orthorhombic NiSb2 (101)/cubic Ge (100) stack | r2SCAN+rVV10 | shortest distance across 2.44 Å | interface dipole 0.227 eV
orthorhombic Ni2Si (100)/hexagonal Li3As (10-10) stack, lattice match 3 | r2SCAN+rVV10 | shortest distance across 2.30 Å | interface dipole 2.60 eV
Im-3m W(110) on C2/m ZnV2O6(201) | r2SCAN+rVV10 | shortest distance across 2.01 Å | interface dipole -1.17 eV
cubic Cu (111)/hexagonal BN (0001) stack | r2SCAN+rVV10 | shortest distance across 3.06 Å | interface dipole 1.25 eV
Fm-3m ZrN(100) on Fm-3m RbF(100) | r2SCAN+rVV10 | shortest distance across 2.24 Å | interface dipole 2.27 eV
hexagonal Ti2GaC (0001)/hexagonal AlN (10-10) stack, lattice match 4 | r2SCAN+rVV10 | shortest distance across 2.09 Å | interface dipole 1.13 eV
cubic FeCo (110)/cubic MgAl2O4 (110) stack | r2SCAN+rVV10 | shortest distance across 1.85 Å | interface dipole 0.516 eV
cubic SrMg (100)/hexagonal BeO (10-10) stack | r2SCAN+rVV10 | shortest distance across 2.48 Å | interface dipole 0.149 eV
Pnma Ni3B(010) on I-42d ZnCN2(110) | r2SCAN+rVV10 | shortest distance across 1.92 Å | interface dipole -0.650 eV
hexagonal Cr2AlC (0001)/InSe (0001) [P63/mmc] stack | r2SCAN+rVV10 | shortest distance across 2.31 Å | interface dipole -0.454 eV
hexagonal Ti (0001)/rhombohedral Cs2O (0001) stack, lattice match 2 | r2SCAN+rVV10 | shortest distance across 4.00 Å | interface dipole 2.85 eV
Fm-3m PtIn2(111) on P63/m Si3N4(10-10), fit 2 | r2SCAN+rVV10 | shortest distance across 2.12 Å | interface dipole -2.28 eV